Calculations on a (11-20)-oriented ordered Mg0.8Cd0.2Te surface (R3m, no. 160) (t_film = 9.1 Å) with HSE06 yield an ionization potential of 6.2 eV.

With r²SCAN, we obtain for YAu8Al2 (C2/m) a formation energy from the elements of -0.4 eV atom⁻¹.

With MACE-MPA-0 (machine-learned potential), we obtain for ordered Cu2CdGeSe0.5S0.5Te3 (Cm, no. 8) an incompressibility of 44 GPa.

With r²SCAN, we obtain for Sr3CaZr4O12 (P-42m) (remark: doubtful: the cell and its end members may not have kept one structure) a ΔH_mix relative to SrZrO3 (I4/mcm) and CaZrO3 (I4/mcm) of 2.696 meV per atom.